Calculated properties

a-InGaZnO₄ at a low density of 4.75 g/cm³, In atom (with a share of the trapped electrons; neighbours O at 2.12, 2.17, 2.20 and 2.57 Å; nearest metal Ga at 2.95 Å; 1.68 Å from the defect) at an O vacancy (charge 0; the missing O was bonded to 1 In, 1 Ga and 1 Zn; nearest metals In at 1.7 Å, Ga at 1.7 Å, Zn at 2.4 Å, Ga at 3.0 Å and Zn at 3.7 Å) | DFT-r2SCAN (remark: such values missed their lab check, which had only other elements; a learned potential made the glass) | indium-115 quadrupolar coupling C_Q: -248 MHz | asymmetry parameter of the nuclear quadrupole interaction: 0.35
splitting of chemisorbed CH₃CH₂CH₂CH₂ into adsorbed CH₃CH₂CH₂CH and a hydrogen adatom on Si-terminated CoSi₂(111) | RPBE//rev-vdW-DF2 (remark: not checked against measurements) | reaction energy with each species adsorbed separately: 0.45 eV
Mo3NiB3 (Cmcm), r2SCAN structure, axes a < b < c | r²SCAN + Boltzmann transport with a constant mean free path (remark: not checked against measurements) | transverse orbital magnetoresistance Δρ/ρ at Bλ = 100 T nm (averaged over three axes): 2.2 % | transverse orbital magnetoresistance Δρ/ρ at Bλ = 1000 T nm (averaged over three axes): 43 % | three-axis-averaged longitudinal orbital magnetoresistance at Bλ = 100 T·nm: 0.98 % | three-axis-averaged longitudinal orbital magnetoresistance at Bλ = 1000 T·nm: 18 %
bare Al(111) following oxygen adsorption, 21.8 × 10¹⁴ cm⁻² O added, reaction O(g) → O(surface), 0.83 nm² cell | r²SCAN+rVV10 (remark: this method missed its lab check; a rebuilt layer, which a real surface needn't reach) | mean reaction energy between zero coverage and this coverage: -7.99 eV